Calculated properties

cubic AlIr (No. 221), one O atom captured by the Al monovacancy, 4 Al and 1 Ir neighbouring O, after migration of one Ir from its own sublattice to that of Al | RPBE on rescaled r2SCAN geometries (remark: not checked against measurements; the real crystal is probably full of vacancies, unlike this ideal one) | ZPE-uncorrected E_bind(O_i–vacancy) with attraction taken as positive 0.53 eV | energy released when the vacancy captures an interstitial O atom (positive if exothermic, with r²SCAN zero-point correction) 0.57 eV
orthorhombic iridium monosilicide (No. 62), one O atom captured by the Si monovacancy, O coordination: 2 Si + 1 Ir | PBEsol on rescaled r2SCAN geometries (remark: not checked against measurements) | ZPE-uncorrected E_bind(O_i–vacancy) with attraction taken as positive 1.20 eV | energy released when the vacancy captures an interstitial O atom (positive if exothermic, with r²SCAN zero-point correction) 1.24 eV